Computed values

- SnGa₂ZnN₄ (Pmm2), neutral N interstitial (Nᵢ), 32-atom cell, from the pure elements: r2SCAN+rVV10 (remark: doubtful: it includes the strain energy of another functional's geometry) E_f 3.54 eV
- PdPtCo₂Si₂ (P4mm), neutral Si vacancy defect (Vac(Si)) (next to 4 Co, 1 Pd and 4 Pt), 24-atom cell, from the pure elements: DFT (r2SCAN) (remark: doubtful: it includes the strain energy of another functional's geometry) E_f 1.72 eV
- AlCu₃Te₄ (I4̄2m), neutral Al vacancy defect (Vac(Al)), 32-atom cell, from the pure elements: hybrid DFT (HSE06) (remark: doubtful: it includes the strain energy of another functional's geometry) E_f 3.43 eV
- Zn₂MgTe₃ (I4̄m2), neutral F interstitial defect (Fᵢ), 30-atom cell, from the pure elements: SevenNet-0 (machine-learned potential) E_f -3.31 eV
- beta-KP₂BiSe₆, neutral Bi-on-Se antisite defect (Bi(Se)) (site 5 of 6), 40-atom cell, from the pure elements: PET-OMat-S+D3(BJ) (machine-learned potential) E_f 1.39 eV
- Zr₇CN₆ (C2/m), neutral Zr vacancy defect (Vac(Zr)) (site 1 of 4), 42-atom cell, from the pure elements: hybrid DFT (HSE06) (remark: doubtful: it includes the strain energy of another functional's geometry) E_f 3.32 eV
- Al₇Cu (P1), neutral C interstitial defect (Cᵢ), 32-atom cell, Cu-rich: DFT (r2SCAN) E_f 1.20 eV
- Mg3Sc6O (R-3m), neutral Mg-on-Sc antisite (site 1 of 2), 40-atom cell, from the pure elements: hybrid DFT (HSE06) (remark: doubtful: it includes the strain energy of another functional's geometry) E_f 0.49 eV
- TaTi₃Ge₂Si₆ (C222), neutral Si vacancy defect (Vac(Si)) (14-fold site), 24-atom cell, from the pure elements: r2SCAN+SOC (remark: doubtful: it includes the strain energy of another functional's geometry) E_f 2.22 eV
- Ca2HgI4 (R-3m), neutral Hg vacancy, 28-atom cell, from the pure elements: r2SCAN+rVV10 E_f -0.15 eV
- CoMo₅Ta₆ (Immm), neutral Mo vacancy defect (Vac(Mo)) (site 3 of 3), 24-atom cell, from the pure elements: DFT (PBEsol) E_f 2.90 eV
- HgBaKSb (F4̄3m), neutral Ba-on-K antisite defect (Ba(K)), 32-atom cell, from the pure elements: r2SCAN+SOC (remark: doubtful: it includes the strain energy of another functional's geometry) E_f -0.61 eV
- CaTiO₃ (calcium titanate) (Imma), neutral O vacancy defect (Vac(O)) (4-fold site), 40-atom cell, from the pure elements: hybrid DFT (HSE06) (remark: doubtful: it includes the strain energy of another functional's geometry) E_f 6.07 eV
- Al₉CuNiPt₄ (Cm), neutral Al vacancy defect (Vac(Al)) (site 1 of 9), 45-atom cell, from the pure elements: DFT (PBEsol) (remark: doubtful) E_f 1.60 eV
- CaKRbH₄ (I4mm), neutral H vacancy defect (Vac(H)) (site 3 of 3), 35-atom cell, from the pure elements: DFT (r2SCAN) E_f 1.35 eV
- Sn₂Ge₃Se₄Te (Cm), neutral Sn vacancy defect (Vac(Sn)) (next to 5 Se and 1 Te), 30-atom cell, from the pure elements: DFT (r2SCAN) (remark: doubtful: it includes the strain energy of another functional's geometry) E_f 0.31 eV
- Li₁₄P₂N₆O₃ (P3̄), neutral Li vacancy defect (Vac(Li)) (9-fold site), 25-atom cell, from the pure elements: DFT (r2SCAN) E_f 2.33 eV
- CeIrAlH2 (P63/mmc), neutral Ce-on-Al antisite, 30-atom cell, from the pure elements: MACE-MPA-0 (machine-learned potential) E_f 1.93 eV
- Zr6RhAl2 (P-62m), neutral H interstitial, 27-atom cell, from the pure elements: DFT (r2SCAN) E_f -0.78 eV
- Rb2KCu3As2 (R-3m), neutral Rb interstitial, 32-atom cell, from the pure elements: DFT (PBEsol) E_f 2.09 eV
- CoIrLaP₂ (I4̄m2), neutral C interstitial defect (Cᵢ), 25-atom cell, from the pure elements: vdW-DF (remark: doubtful: it includes the strain energy of another functional's geometry) E_f 0.89 eV
- Mg3RhPt2 (P-3m1), neutral Pt-on-Mg antisite (next to 7 Pt and 1 Rh), 48-atom cell, from the pure elements: OFR2 (remark: doubtful: it includes the strain energy of another functional's geometry) E_f 1.83 eV
- Al₂PdPtCa (P4/nmm), neutral Ca vacancy defect (Vac(Ca)), 40-atom cell, from the pure elements: PET-OMat-S (machine-learned potential) E_f 2.87 eV
- Bi₃La₇N₂ (I4/mmm), neutral Bi-on-La antisite defect (Bi(La)) (site 1 of 3), 24-atom cell, from the pure elements: DFT (r2SCAN) E_f 0.19 eV